Calculated properties

## non-crystalline In-Zn oxide of metal composition In:Zn = 1:1, metal with the most spin at an O vacancy (charge +1)
HSE06 on r2SCAN geometries results
remark: not checked against measurements; a learned potential made the glass; this method's Ga and In couplings were 30 to 70% too small in two measured radicals; the isotropic part lacks core polarization; such forms are almost never the stable ones; most sites may ionize in a larger cell
isotropic ¹¹⁵In hyperfine coupling (mean over 14 sites where that is In): 2988 MHz
isotropic ¹¹⁵In hyperfine coupling (lowest of 14 sites where that is In): 1242 MHz
isotropic ¹¹⁵In hyperfine coupling (highest of 14 sites where that is In): 5351 MHz
scatter (1σ) of the isotropic ¹¹⁵In hyperfine coupling (over 14 sites where that is In): 1281 MHz
isotropic ¹¹⁵In hyperfine coupling (mean over the 10 sites where it's bonded to 4 O): 3211 MHz
isotropic ¹¹⁵In hyperfine coupling (mean over the 3 sites where it's bonded to 5 O): 2522 MHz

## amorphous InGaZnO_x (In/Ga/Zn molar ratio 3/1/1), In atom (neighbours O at 2.07, 2.14, 2.14, 2.21 and 2.27 Å; nearest metal Ga at 2.98 Å; 2.26 Å from the defect) at an O vacancy (charge +1; the missing O was bonded to 3 In and 1 Zn; nearest metals In at 2.1 Å, In at 2.3 Å, Zn at 2.6 Å, In at 2.7 Å and Zn at 2.9 Å)
r²SCAN results
remark: not checked against measurements; a learned potential made the glass; it may ionize in a larger cell; this method's Ga and In couplings were 30 to 70% too small in two measured radicals; the isotropic part lacks core polarization; this form is never the stable one in HSE06
isotropic ¹¹⁵In hyperfine coupling: 1009 MHz
principal ¹¹⁵In hyperfine value (smallest in size): 988 MHz
principal ¹¹⁵In hyperfine value (middle in size): 990 MHz
principal ¹¹⁵In hyperfine value (largest in size): 1049 MHz

## non-crystalline In-Zn oxide of metal composition In:Zn = 1:5, In atom (neighbours O at 2.11, 2.11, 2.12, 2.17 and 2.32 Å; nearest metal Zn at 2.89 Å; 2.74 Å from the defect) at interstitial H (charge 0; as H on metal; nearest metals Zn at 1.6 Å, Zn at 1.8 Å, In at 2.7 Å, Zn at 2.9 Å and Zn at 2.9 Å)
r²SCAN results
remark: a learned potential made the glass; the structure isn't a minimum in HSE06; this method's Ga and In couplings were 30 to 70% too small in two measured radicals; the isotropic part lacks core polarization; this form is never the stable one in HSE06
isotropic ¹¹⁵In hyperfine coupling: -48.8 MHz
principal ¹¹⁵In hyperfine value (smallest in size): -47.6 MHz
principal ¹¹⁵In hyperfine value (middle in size): -48.4 MHz
principal ¹¹⁵In hyperfine value (largest in size): -50.5 MHz

## amorphous InGaZnO_x (In/Ga/Zn molar ratio 3/1/2), In atom (neighbours O at 2.08, 2.10, 2.17, 2.17 and 2.25 Å; nearest metal In at 2.98 Å; 2.09 Å from the defect) at an O vacancy (charge +1; the missing O was bonded to 2 In and 1 Ga; nearest metals In at 1.9 Å, In at 2.1 Å, Ga at 2.3 Å, In at 3.3 Å and In at 3.7 Å)
r²SCAN results
remark: not checked against measurements; a learned potential made the glass; it may ionize in a larger cell; this method's Ga and In couplings were 30 to 70% too small in two measured radicals; the isotropic part lacks core polarization; this form is never the stable one in HSE06
isotropic ¹¹⁵In hyperfine coupling: 962 MHz
principal ¹¹⁵In hyperfine value (smallest in size): 914 MHz
principal ¹¹⁵In hyperfine value (middle in size): 918 MHz
principal ¹¹⁵In hyperfine value (largest in size): 1054 MHz

## non-crystalline InGaZnO₄, In atom (neighbours O at 2.06, 2.06, 2.11 and 2.14 Å; nearest metal Ga at 3.02 Å; 2.18 Å from the defect) at an O vacancy (charge +1; the missing O was bonded to 3 In; nearest metals In at 1.9 Å, In at 2.0 Å, In at 2.2 Å, Zn at 3.1 Å and In at 3.2 Å)
LAK on r2SCAN geometries results
remark: not checked against measurements; a learned potential made the glass; it may ionize in a larger cell; the isotropic part lacks core polarization; this form is never the stable one in HSE06
isotropic ¹¹⁵In hyperfine coupling: 182 MHz
principal ¹¹⁵In hyperfine value (smallest in size): 172 MHz
principal ¹¹⁵In hyperfine value (middle in size): 175 MHz
principal ¹¹⁵In hyperfine value (largest in size): 199 MHz

## amorphous In-Ga-Zn oxide (In:Ga:Zn = 2:3:1), In atom (neighbours O at 2.10, 2.11, 2.13, 2.15, 2.26 and 2.29 Å; nearest metal Zn at 2.81 Å; 4.74 Å from the defect) at an O vacancy (charge +1; the missing O was bonded to 1 In, 1 Ga and 2 Zn; nearest metals Zn at 1.9 Å, Zn at 1.9 Å, Ga at 2.0 Å, In at 2.4 Å and In at 3.3 Å)
LAK on r2SCAN geometries results
remark: not checked against measurements; a learned potential made the glass; the structure isn't a minimum in HSE06; the isotropic part lacks core polarization; this form is never the stable one in HSE06
isotropic ¹¹⁵In hyperfine coupling: 51.2 MHz
principal ¹¹⁵In hyperfine value (smallest in size): 49.0 MHz
principal ¹¹⁵In hyperfine value (middle in size): 49.3 MHz
principal ¹¹⁵In hyperfine value (largest in size): 55.3 MHz

## amorphous InGaZnO_x (In/Ga/Zn molar ratio 1/1/4), In atom (neighbours O at 2.08, 2.13, 2.13, 2.20 and 2.21 Å; nearest metal Zn at 3.03 Å; 3.76 Å from the defect) at interstitial H (charge 0; as H on metal; nearest metals Zn at 1.7 Å, Zn at 1.7 Å, Zn at 3.3 Å, Ga at 3.4 Å and In at 3.5 Å)
LAK on r2SCAN geometries results
remark: a learned potential made the glass; the structure isn't a minimum in HSE06; the isotropic part lacks core polarization; this form is never the stable one in HSE06
isotropic ¹¹⁵In hyperfine coupling: -57.3 MHz
principal ¹¹⁵In hyperfine value (smallest in size): -56.3 MHz
principal ¹¹⁵In hyperfine value (middle in size): -57.1 MHz
principal ¹¹⁵In hyperfine value (largest in size): -58.5 MHz

## amorphous In-Ga oxide (In:Ga = 2:1), In atom (neighbours O at 2.12, 2.16, 2.20, 2.23 and 2.25 Å; nearest metal Ga at 3.04 Å; 2.1 Å from the defect) with the most spin in its sphere at an O vacancy (charge +1; the missing O was bonded to 1 In and 2 Ga; nearest metals Ga at 2.0 Å, In at 2.1 Å, Ga at 2.6 Å, Ga at 2.9 Å and In at 3.6 Å)
HSE06 on r2SCAN geometries results
remark: not checked against measurements; a learned potential made the glass; the structure isn't a minimum in HSE06; it may ionize in a larger cell; this method's Ga and In couplings were 30 to 70% too small in two measured radicals; the isotropic part lacks core polarization; this form is never the stable one in HSE06
isotropic ¹¹⁵In hyperfine coupling: 2546 MHz
principal ¹¹⁵In hyperfine value (smallest in size): 2491 MHz
principal ¹¹⁵In hyperfine value (middle in size): 2495 MHz
principal ¹¹⁵In hyperfine value (largest in size): 2652 MHz

## non-crystalline In-Zn oxide of metal composition In:Zn = 1:2, In atom (neighbours O at 2.10, 2.10, 2.12, 2.13, 2.37 and 2.52 Å; nearest metal In at 3.05 Å; 4.2 Å from the defect) at an O vacancy (charge +1; the missing O was bonded to 2 In and 2 Zn; nearest metals In at 1.8 Å, Zn at 2.0 Å, In at 2.6 Å, Zn at 3.0 Å and Zn at 3.0 Å)
LAK on r2SCAN geometries results
remark: not checked against measurements; a learned potential made the glass; the isotropic part lacks core polarization; this form is never the stable one in HSE06
isotropic ¹¹⁵In hyperfine coupling: 12.2 MHz
principal ¹¹⁵In hyperfine value (smallest in size): 11.0 MHz
principal ¹¹⁵In hyperfine value (middle in size): 11.5 MHz
principal ¹¹⁵In hyperfine value (largest in size): 14.1 MHz

## amorphous InGaZnO_x (In/Ga/Zn molar ratio 2/1/3), In atom (neighbours O at 2.09, 2.13, 2.20, 2.23, 2.25 and 2.38 Å; nearest metal Zn at 2.89 Å; 3.42 Å from the defect) at an O vacancy (charge +1; the missing O was bonded to 2 In and 2 Zn; nearest metals Zn at 2.0 Å, In at 2.1 Å, In at 2.4 Å, Zn at 2.8 Å and In at 3.4 Å)
HSE06 on r2SCAN geometries results
remark: not checked against measurements; a learned potential made the glass; it may ionize in a larger cell; this method's Ga and In couplings were 30 to 70% too small in two measured radicals; the isotropic part lacks core polarization; this form is never the stable one in HSE06
isotropic ¹¹⁵In hyperfine coupling: 116 MHz
principal ¹¹⁵In hyperfine value (smallest in size): 113 MHz
principal ¹¹⁵In hyperfine value (middle in size): 114 MHz
principal ¹¹⁵In hyperfine value (largest in size): 120 MHz

## amorphous InGaZnO_x (In/Ga/Zn molar ratio 1/2/1), In atom (neighbours O at 2.06, 2.09, 2.17, 2.19 and 2.24 Å; nearest metal Ga at 2.71 Å; 4.98 Å from the defect) at an O vacancy (charge +1; the missing O was bonded to 1 Ga and 3 Zn; nearest metals Zn at 1.8 Å, Zn at 1.8 Å, Zn at 2.1 Å, Ga at 2.7 Å and In at 3.5 Å)
HSE06 on r2SCAN geometries results
remark: not checked against measurements; a learned potential made the glass; it may ionize in a larger cell; this method's Ga and In couplings were 30 to 70% too small in two measured radicals; the isotropic part lacks core polarization; this form is never the stable one in HSE06
isotropic ¹¹⁵In hyperfine coupling: 123 MHz
principal ¹¹⁵In hyperfine value (smallest in size): 121 MHz
principal ¹¹⁵In hyperfine value (middle in size): 122 MHz
principal ¹¹⁵In hyperfine value (largest in size): 126 MHz

## amorphous InGaZnO_x (In/Ga/Zn molar ratio 2/1/2), In atom (neighbours O at 2.11, 2.19, 2.20, 2.20, 2.21 and 2.62 Å; nearest metal Zn at 3.09 Å; 4.89 Å from the defect) at an O vacancy (charge +1; the missing O was bonded to 2 In and 2 Zn; nearest metals In at 2.3 Å, In at 2.3 Å, Zn at 2.7 Å, Zn at 3.1 Å and In at 3.7 Å)
r²SCAN results
remark: not checked against measurements; a learned potential made the glass; it may ionize in a larger cell; this method's Ga and In couplings were 30 to 70% too small in two measured radicals; the isotropic part lacks core polarization; this form is never the stable one in HSE06
isotropic ¹¹⁵In hyperfine coupling: 274 MHz
principal ¹¹⁵In hyperfine value (smallest in size): 272 MHz
principal ¹¹⁵In hyperfine value (middle in size): 272 MHz
principal ¹¹⁵In hyperfine value (largest in size): 279 MHz

## non-crystalline In-Ga oxide of metal composition In:Ga = 1:5, In atom (neighbours O at 2.13, 2.13, 2.14, 2.20, 2.23 and 2.27 Å; nearest metal Ga at 2.99 Å; 2.83 Å from the defect) at interstitial H (charge 0; as H on metal; nearest metals Ga at 2.2 Å, In at 2.8 Å, Ga at 2.8 Å, Ga at 3.0 Å and Ga at 3.1 Å)
r²SCAN results
remark: a learned potential made the glass; the structure isn't a minimum in HSE06; this method's Ga and In couplings were 30 to 70% too small in two measured radicals; the isotropic part lacks core polarization; this form is never the stable one in HSE06
isotropic ¹¹⁵In hyperfine coupling: -54.2 MHz
principal ¹¹⁵In hyperfine value (smallest in size): -53.1 MHz
principal ¹¹⁵In hyperfine value (middle in size): -53.3 MHz
principal ¹¹⁵In hyperfine value (largest in size): -56.0 MHz

## amorphous InGaZnO_x (In/Ga/Zn molar ratio 5/1/6), metal with the most spin at an O vacancy (charge +1)
r²SCAN results
remark: not checked against measurements; a learned potential made the glass; this method's Ga and In couplings were 30 to 70% too small in two measured radicals; the isotropic part lacks core polarization; such forms are almost never the stable ones; most sites may ionize in a larger cell
isotropic ¹¹⁵In hyperfine coupling (mean over 10 sites where that is In): 2689 MHz
isotropic ¹¹⁵In hyperfine coupling (lowest of 10 sites where that is In): 1313 MHz
isotropic ¹¹⁵In hyperfine coupling (highest of 10 sites where that is In): 4551 MHz
scatter (1σ) of the isotropic ¹¹⁵In hyperfine coupling (over 10 sites where that is In): 1019 MHz
isotropic ¹¹⁵In hyperfine coupling (mean over the 3 sites where it's bonded to 3 O): 3703 MHz
isotropic ¹¹⁵In hyperfine coupling (mean over the 6 sites where it's bonded to 4 O): 2148 MHz

## amorphous In-Ga-Zn oxide (In:Ga:Zn = 1:3:2), In atom (neighbours O at 2.13, 2.16, 2.17 and 2.17 Å; nearest metal Ga at 3.03 Å; 2.0 Å from the defect) with the most spin in its sphere at an O vacancy (charge +1; the missing O was bonded to 2 In and 2 Zn; nearest metals In at 2.0 Å, Zn at 2.1 Å, Zn at 2.3 Å, In at 2.8 Å and Zn at 3.2 Å)
r²SCAN results
remark: not checked against measurements; a learned potential made the glass; this method's Ga and In couplings were 30 to 70% too small in two measured radicals; the isotropic part lacks core polarization; this form is never the stable one in HSE06
isotropic ¹¹⁵In hyperfine coupling: 3622 MHz
principal ¹¹⁵In hyperfine value (smallest in size): 3548 MHz
principal ¹¹⁵In hyperfine value (middle in size): 3549 MHz
principal ¹¹⁵In hyperfine value (largest in size): 3768 MHz

## amorphous In-Ga-Zn oxide (In:Ga:Zn = 4:1:1), In atom (neighbours O at 2.05, 2.12, 2.14 and 2.32 Å; nearest metal Zn at 3.21 Å; 1.99 Å from the defect) with the most spin in its sphere at an O vacancy (charge +1; the missing O was bonded to 3 In and 1 Zn; nearest metals In at 2.0 Å, In at 2.3 Å, Zn at 2.4 Å, In at 2.4 Å and Zn at 3.2 Å)
LAK on r2SCAN geometries results
remark: not checked against measurements; a learned potential made the glass; it may ionize in a larger cell; the isotropic part lacks core polarization; this form is never the stable one in HSE06
isotropic ¹¹⁵In hyperfine coupling: 2780 MHz
principal ¹¹⁵In hyperfine value (smallest in size): 2696 MHz
principal ¹¹⁵In hyperfine value (middle in size): 2699 MHz
principal ¹¹⁵In hyperfine value (largest in size): 2945 MHz